First-principles data

[DFT-r2SCAN] LiTi₂Ru₃ in P3̄m1: magnetic moment = 0.00 μ_B/atom
[r2SCAN+rVV10] Li2GeTe2 in P-3m1: magnetic moment = 0.00 μ_B/atom
[r2SCAN+rVV10] columbite-type MgV2O6 in Pbcn: magnetic moment = 0.00 μ_B/atom
[DFT-r2SCAN] TlBi2 in P6/mmm: magnetic moment = 0.00 μ_B/atom
[vdW-DF3-opt2] CaGaBr₃ in R3̄: magnetic moment = 0.00 μ_B/atom
[DFT-r2SCAN] NaIrO₃ in R3̄c (remark: the magnetic order is undecided): magnetic moment = 0.00 μ_B/atom
[HSE06+D3] Ba6Sb3Te2F11 in P3m1: magnetic moment = 0.00 μ_B/atom
[vdW-DF3-opt2] PdZr₂Se₂S₂ in Pm: magnetic moment = 0.00 μ_B/atom
[DFT-r2SCAN] SmCN₂ in R3̄m (remark: 4f moments left out): magnetic moment = 0.00 μ_B/atom
[r2SCAN+rVV10] NaPH2S4 in P21: magnetic moment = 0.00 μ_B/atom
[r2SCAN+U] Li₃MnOF₃ in P4/nmm: magnetic moment = 0.00 μ_B/atom
[DFT-r2SCAN] half-Heusler TiRuSb: magnetic moment = 0.28 μ_B/atom